Relaxed structures from a DFT study of these cases:
- an O vacancy with added 2 H near the interface of monoclinic HfO2(001) on amorphous SiO2
- an O vacancy near the interface of monoclinic HfO2(001) on amorphous SiO2

They can include metastable forms and reference structures, such as a clean host or a free molecule. Learned potentials proposed many of the starting structures, and made any amorphous part.

A periodic cell (H2Hf50O177Si39, charge -3, net moment 1 μB), relaxed in HSE06:
268
Lattice="11.4649 0 0 0.1224 11.5557 0 0 0 26.6217" pbc="T T T"
O 10.518 1.819 0.102
O 0.522 4.08 0.052
O 2.877 8.642 0.084
O 7.956 8.831 0.1
O 3.473 11.328 0.071
O 1.164 6.735 0.194
O 6.198 4.17 0.284
O 2.78 2.308 0.473
O 9.647 5.315 0.493
O 0.593 9.319 0.507
O 7.468 0.274 0.589
O 5.444 7.082 0.736
Hf 5.699 11.423 0.734
Hf 3.55 6.803 1
Hf 10.008 9.028 0.995
Hf 0.796 2.236 1.233
Hf 7.785 4.494 1.251
Hf 9.123 0.795 1.418
Hf 4.764 3.206 1.388
Hf 0.143 5.594 1.596
Hf 2.435 10.107 1.563
O 3.659 4.908 1.744
Hf 6.834 7.997 1.696
O 1.221 0.327 1.753
O 8.349 2.696 1.796
O 5.944 9.775 1.937
O 10.647 7.364 1.989
O 5.493 1.449 2.312
O 7.756 6.183 2.427
O 10.141 10.7 2.369
O 0.928 3.784 2.531
O 3.313 8.377 2.557
O 10.837 1.752 2.725
O 8.638 8.675 2.727
O 3.907 10.971 2.743
O 6.322 4.016 2.801
O 1.723 6.277 2.784
O 3.571 2.859 3.195
O 10.338 5.127 3.199
O 1.266 9.751 3.245
O 8.137 0.558 3.269
O 5.887 7.579 3.467
Hf 0.235 0.017 3.654
Hf 7.172 2.315 3.708
Hf 2.654 4.62 3.699
Hf 9.517 6.99 3.732
Hf 4.885 9.371 3.798
Hf 4.005 1.053 4.046
Hf 1.79 7.945 4.141
Hf 8.671 10.315 4.146
Hf 10.883 3.37 4.166
Hf 6.341 5.699 4.181
O 1.953 0.809 4.376
O 8.886 3.051 4.499
O 4.346 5.39 4.457
O 11.251 7.549 4.563
O 6.705 9.94 4.56
O 5.858 1.414 4.977
O 10.568 10.592 5.003
O 1.334 3.661 5.076
O 8.249 5.953 5.056
O 3.661 8.251 5.132
O 11.177 1.503 5.311
O 4.399 10.766 5.311
O 6.646 3.827 5.367
O 2.098 6.096 5.39
O 9.007 8.424 5.388
O 3.598 2.067 5.879
O 10.531 4.437 5.921
O 1.38 8.985 5.881
O 8.313 11.328 5.933
O 5.98 6.628 6.006
Hf 1.613 1.746 6.281
Hf 8.506 4.123 6.343
Hf 3.958 6.389 6.38
Hf 10.893 8.645 6.375
Hf 6.344 10.804 6.474
Hf 9.919 0.465 6.707
Hf 5.334 2.76 6.691
Hf 3.163 9.668 6.731
Hf 0.811 5.094 6.789
Hf 7.675 7.462 6.815
O 2.097 11.445 6.979
O 9.022 2.309 7.132
O 4.391 4.56 7.103
O 11.391 6.894 7.257
O 6.231 1.126 7.625
O 10.896 10.33 7.569
O 1.671 3.371 7.678
O 8.607 5.723 7.729
O 3.983 7.962 7.753
O 0.119 1.327 7.92
O 4.609 10.597 7.894
O 7.057 3.691 7.952
O 2.469 5.915 8.028
O 9.438 8.204 8.108
H 6.862 10.483 8.309
O 8.871 0.156 8.526
O 4.314 2.478 8.513
O 1.982 9.312 8.477
O 11.177 4.73 8.583
O 6.674 7.104 8.591
Hf 1.097 11.122 8.836
Hf 7.904 1.935 8.889
Hf 5.801 8.963 8.869
Hf 3.382 4.234 8.959
Hf 10.301 6.552 9.107
Hf 4.767 0.589 9.262
Hf 0.18 2.914 9.338
Hf 7.173 5.286 9.358
Hf 2.55 7.597 9.429
Hf 9.244 9.895 9.372
O 2.702 0.323 9.61
O 5.169 5.005 9.772
O 9.656 2.411 9.916
O 0.595 7.093 9.982
O 7.47 9.207 10.098
O 11.175 10.206 10.125
O 6.628 0.957 10.22
O 2.022 3.23 10.251
O 9.027 5.355 10.3
O 4.436 7.778 10.334
O 0.495 1.055 10.496
O 7.354 3.387 10.496
O 5.164 10.38 10.452
O 2.914 5.598 10.636
O 9.832 7.823 10.896
O 4.326 1.662 11.027
O 2.169 8.798 11.11
O 8.925 10.979 11.148
O 11.256 3.902 11.21
Hf 2.369 1.171 11.508
Hf 9.208 3.687 11.544
Hf 4.837 6.042 11.524
O 6.839 6.266 11.488
Hf 10.594 0.126 11.679
Hf 6.125 2.237 11.753
Hf 0.25 8.23 11.772
Hf 7.071 10.274 11.844
Hf 1.558 4.574 11.943
Hf 4.032 9.421 11.872
H 5.86 8.735 11.997
O 3.055 11.091 12.261
O 5.085 4.003 12.365
Hf 8.509 7.127 12.505
O 1.522 6.747 12.56
O 11.19 9.994 12.652
O 9.637 1.689 12.805
O 2.579 2.919 12.775
O 7.185 0.705 12.895
O 8.05 8.96 12.874
O 7.645 3.126 13.007
O 9.428 5.044 13.031
O 4.015 7.567 12.985
O 0.632 0.551 13.09
O 5.386 10.635 13.194
O 3.308 5.215 13.311
O 10.605 7.137 13.387
O 4.874 1.847 13.516
Si 3.984 3.429 13.454
Si 8.231 1.742 13.617
O 0.51 4.717 13.639
Si 2.764 6.729 13.589
Si 10.67 5.57 13.955
O 1.554 9.408 14.036
Si 0.546 10.8 14.077
Si 4.948 0.319 14.178
O 8.035 6.762 14.461
O 3.553 0.119 14.916
O 10.558 10.558 14.891
O 3.97 3.571 15.041
O 2.372 7.18 15.096
O 8.139 1.725 15.254
O 5.986 0.354 15.424
Si 1.771 8.651 15.457
O 1.237 11.441 15.521
O 10.47 5.285 15.559
Si 8.174 7.345 15.924
O 9.14 8.64 16.01
Si 10.457 9.538 16.119
Si 2.704 11.145 16.056
Si 6.848 1.432 16.227
O 0.335 8.603 16.186
O 2.834 9.531 16.306
Si 4.575 3.583 16.503
O 6.72 7.739 16.497
O 5.996 2.791 16.552
O 4.712 5.144 16.891
Si 10.158 5.568 17.109
O 8.737 6.317 17.084
O 3.445 2.922 17.449
O 2.987 0.291 17.453
O 10.368 10.349 17.513
O 7.207 0.76 17.664
O 11.355 6.487 17.713
O 4.477 7.714 17.677
Si 5.995 8.303 17.794
O 6.276 9.887 17.832
Si 4.069 6.167 17.961
O 2.475 6.007 18.066
O 10.093 4.337 18.211
Si 2.921 1.658 18.284
Si 7.034 11.057 18.654
O 1.394 1.852 18.765
Si 1.069 6.314 18.789
Si 10.08 10.577 19.058
O 6.521 7.737 19.236
O 8.471 10.642 19.295
O 4.769 5.748 19.359
O 10.709 0.375 19.51
O 3.908 1.566 19.546
O 1.245 7.657 19.648
Si 10.692 4.27 19.739
O 0.623 5.097 19.761
Si 0.354 1.454 19.939
O 5.994 11.368 19.855
O 10.726 9.385 19.956
Si 6.008 6.472 20.09
O 10.98 2.783 20.267
O 7.242 5.463 20.288
Si 0.695 8.88 20.513
O 1.824 10.053 20.451
Si 4.795 0.748 20.598
O 9.687 4.895 20.843
O 1.217 0.927 21.22
O 5.729 1.786 21.396
Si 8.23 5.033 21.492
O 5.418 6.873 21.55
O 3.828 11.484 21.51
Si 2.229 11.163 21.575
O 5.162 4.241 21.999
O 7.675 3.602 22.078
O 0.535 8.444 22.065
Si 6.172 3.016 22.32
Si 4.997 5.733 22.618
O 8.226 6.209 22.625
O 1.765 10.54 23.012
O 3.511 5.872 23.157
Si 0.752 9.304 23.418
O 6.02 2.434 23.826
O 5.995 5.842 23.879
O 10.788 9.829 23.92
Si 7.387 6.627 23.971
O 7.103 8.184 24.243
O 10.129 0.697 24.323
O 11.22 2.976 24.421
O 1.714 4.626 24.366
O 8.287 10.396 24.479
O 3.526 1.429 24.568
Si 3.204 5.166 24.598
O 1.331 8.387 24.601
O 10.737 5.507 24.739
Si 9.81 10.759 24.796
Si 4.804 2.42 24.88
O 4.165 3.89 24.884
Si 0.328 4.344 25.073
Si 11.101 1.595 25.209
O 8.189 6.041 25.24
Si 7.276 9.419 25.31
O 1.139 1.045 25.624
O 5.953 10.202 25.733
O 3.429 6.186 25.757
Si 9.713 6.234 25.758
Si 2.767 1.089 25.969
O 10.161 7.74 25.982
Si 1.376 8.217 26.208
O 5.227 1.845 26.341
O 9.984 10.751 26.398

A periodic cell (H2Hf50O177Si39, charge -4), relaxed in HSE06:
268
Lattice="11.4649 0 0 0.1224 11.5557 0 0 0 26.6217" pbc="T T T"
O 10.576 1.784 0.094
O 0.539 4.068 0.052
O 2.913 8.617 0.09
O 7.95 8.823 0.065
O 3.501 11.308 0.059
O 1.187 6.719 0.17
O 6.242 4.153 0.296
O 2.799 2.291 0.446
O 9.663 5.309 0.476
O 0.631 9.309 0.495
O 7.502 0.211 0.595
Hf 5.727 11.402 0.714
O 5.452 6.989 0.85
Hf 3.546 6.775 1.038
Hf 10.041 9.044 0.996
Hf 0.834 2.222 1.247
Hf 7.821 4.471 1.28
Hf 9.165 0.754 1.422
Hf 4.822 3.186 1.413
Hf 0.165 5.582 1.582
Hf 2.459 10.102 1.567
O 3.67 4.862 1.742
Hf 6.853 8.011 1.689
O 1.272 0.327 1.759
O 8.391 2.665 1.791
O 5.811 9.699 1.815
O 10.672 7.356 1.97
O 10.327 10.707 2.247
O 5.521 1.414 2.306
O 7.776 6.188 2.406
O 0.966 3.783 2.529
O 3.324 8.355 2.573
O 10.875 1.756 2.726
O 8.652 8.715 2.708
O 6.378 3.973 2.824
O 1.764 6.269 2.76
O 3.881 10.968 2.763
O 8.275 0.522 3.249
O 3.596 2.842 3.206
O 10.362 5.102 3.163
O 1.287 9.74 3.259
O 6.035 7.671 3.557
Hf 0.316 11.537 3.641
Hf 7.247 2.216 3.715
Hf 2.682 4.601 3.693
Hf 9.527 6.969 3.698
Hf 4.885 9.379 3.812
Hf 4.007 1.026 4.055
Hf 1.802 7.934 4.132
Hf 10.886 3.363 4.16
Hf 6.4 5.694 4.196
O 6.52 10.465 4.218
O 1.932 0.808 4.382
O 4.368 5.433 4.429
Hf 8.517 10.21 4.356
O 8.905 3.028 4.524
O 11.286 7.528 4.552
O 8.312 5.832 4.947
O 5.828 1.479 4.991
O 10.517 10.576 5.04
O 1.34 3.654 5.074
O 3.643 8.247 5.147
O 11.166 1.498 5.315
O 9.051 8.321 5.314
O 4.302 10.786 5.34
O 6.645 3.851 5.398
O 2.113 6.084 5.386
O 8.128 0.114 5.835
O 3.586 2.067 5.898
O 10.548 4.451 5.914
O 1.388 8.998 5.896
O 6.022 6.598 6.042
H 5.955 8.932 5.973
Hf 1.612 1.749 6.257
Hf 8.501 4.196 6.341
Hf 10.888 8.656 6.333
Hf 6.376 10.783 6.335
Hf 3.999 6.397 6.351
Hf 9.882 0.516 6.684
Hf 5.347 2.761 6.677
Hf 3.16 9.681 6.726
Hf 0.807 5.11 6.768
Hf 7.486 7.935 6.782
O 2.129 11.457 7.016
O 4.347 4.551 7.08
O 9.06 2.384 7.206
O 11.368 6.919 7.257
O 10.87 10.35 7.582
O 6.218 1.089 7.667
O 1.648 3.393 7.676
O 8.623 5.688 7.784
O 3.988 7.978 7.76
O 0.113 1.336 7.92
O 4.81 10.521 7.919
O 7.002 3.69 7.953
O 2.452 5.943 8.024
O 9.354 8.26 8.039
O 8.801 0.155 8.496
O 4.294 2.493 8.518
O 1.992 9.334 8.492
O 11.165 4.757 8.593
O 6.686 7.178 8.649
Hf 1.069 11.14 8.825
Hf 7.872 1.952 8.87
Hf 3.343 4.244 8.93
Hf 10.208 6.562 9.028
Hf 5.654 8.902 9.02
Hf 4.721 0.63 9.248
Hf 0.138 2.932 9.316
Hf 7.152 5.316 9.3
Hf 9.257 9.918 9.331
Hf 2.471 7.59 9.412
O 2.683 0.337 9.604
O 5.133 5.041 9.749
O 9.626 2.396 9.948
O 0.526 7.125 9.957
O 7.367 9.454 9.956
O 11.172 10.206 10.14
O 6.585 0.933 10.243
O 1.981 3.23 10.245
O 8.968 5.404 10.346
O 4.353 7.768 10.344
O 0.47 1.062 10.489
O 7.316 3.393 10.486
O 5.046 10.413 10.469
O 2.861 5.594 10.621
O 9.744 7.897 10.818
O 4.293 1.688 11.028
O 2.119 8.82 11.112
O 8.914 10.996 11.146
O 11.214 3.919 11.204
Hf 2.334 1.199 11.494
Hf 9.168 3.708 11.531
Hf 4.79 6.022 11.519
O 6.773 6.307 11.511
Hf 10.564 0.154 11.68
Hf 6.097 2.251 11.744
Hf 0.189 8.268 11.715
Hf 7.022 10.349 11.797
Hf 1.516 4.587 11.919
H 5.816 8.788 11.916
Hf 3.959 9.447 11.901
O 3.009 11.127 12.284
O 5.047 4.01 12.358
O 1.478 6.777 12.532
Hf 8.471 7.133 12.454
O 11.167 10.02 12.661
O 9.607 1.705 12.82
O 2.539 2.934 12.775
O 7.979 8.966 12.77
O 7.153 0.723 12.902
O 7.603 3.141 13.006
O 9.386 5.038 13.046
O 3.979 7.586 12.986
O 0.598 0.588 13.098
O 5.355 10.651 13.194
O 3.269 5.236 13.289
O 10.56 7.148 13.316
Si 3.945 3.438 13.445
O 4.835 1.86 13.521
Si 8.2 1.764 13.617
O 0.484 4.745 13.629
Si 2.715 6.749 13.564
Si 10.638 5.594 13.926
O 1.546 9.452 14.042
Si 0.52 10.832 14.074
Si 4.917 0.332 14.179
O 8.023 6.813 14.438
O 3.533 0.108 14.93
O 10.531 10.598 14.896
O 3.947 3.606 15.031
O 2.325 7.195 15.077
O 8.111 1.746 15.256
O 5.96 0.367 15.423
Si 1.733 8.665 15.447
O 10.459 5.341 15.54
O 1.211 11.471 15.53
Si 8.151 7.38 15.904
O 9.091 8.694 16.01
Si 10.426 9.568 16.112
Si 2.672 11.15 16.066
Si 6.823 1.444 16.224
O 0.286 8.608 16.153
O 2.782 9.535 16.327
Si 4.551 3.598 16.493
O 6.692 7.747 16.485
O 5.967 2.799 16.551
O 4.701 5.155 16.891
Si 10.145 5.606 17.088
O 8.724 6.355 17.066
O 3.416 2.931 17.43
O 2.972 0.294 17.46
O 10.37 10.36 17.519
O 7.193 0.771 17.659
O 11.338 6.521 17.706
O 4.457 7.729 17.67
Si 5.978 8.312 17.788
O 6.269 9.895 17.826
O 2.457 6.015 18.04
Si 4.052 6.181 17.953
O 10.087 4.363 18.179
Si 2.91 1.668 18.279
Si 7.026 11.066 18.649
O 1.385 1.86 18.763
Si 1.059 6.337 18.77
Si 10.076 10.585 19.064
O 6.501 7.745 19.229
O 8.464 10.649 19.289
O 4.741 5.765 19.356
O 10.696 0.388 19.517
O 3.913 1.591 19.529
O 1.254 7.685 19.615
Si 10.682 4.291 19.71
O 0.613 5.119 19.74
O 5.985 11.377 19.846
Si 0.344 1.469 19.938
O 10.726 9.396 19.963
Si 5.989 6.479 20.086
O 10.969 2.803 20.241
O 7.222 5.466 20.262
O 1.819 10.084 20.427
Si 0.707 8.895 20.502
Si 4.794 0.77 20.587
O 9.673 4.916 20.805
O 1.208 0.947 21.219
O 5.734 1.804 21.377
Si 8.219 5.047 21.466
O 5.41 6.878 21.547
O 3.822 11.509 21.492
Si 2.225 11.181 21.566
O 5.164 4.248 21.99
O 0.586 8.431 22.044
O 7.678 3.614 22.054
Si 6.177 3.027 22.315
Si 5.002 5.737 22.625
O 8.226 6.23 22.584
O 1.781 10.54 22.994
O 3.523 5.881 23.173
Si 0.779 9.294 23.405
O 6.042 2.433 23.813
O 6.022 5.836 23.864
O 10.799 9.811 23.853
Si 7.407 6.638 23.952
O 7.103 8.189 24.211
O 10.166 0.682 24.294
O 11.264 2.951 24.419
O 1.738 4.622 24.376
O 8.307 10.385 24.419
O 3.566 1.414 24.561
Si 3.227 5.161 24.616
O 1.365 8.394 24.592
O 10.757 5.485 24.728
Si 9.83 10.74 24.747
Si 4.832 2.413 24.883
O 4.195 3.884 24.86
Si 0.349 4.327 25.076
Si 11.144 1.561 25.2
O 8.224 6.047 25.199
Si 7.291 9.431 25.278
O 1.179 0.986 25.571
Si 9.739 6.234 25.745
O 5.973 10.236 25.66
O 3.473 6.173 25.775
Si 2.791 1.065 25.956
O 10.187 7.738 25.961
Si 1.413 8.207 26.204
O 5.265 1.845 26.338
O 10.005 10.711 26.336
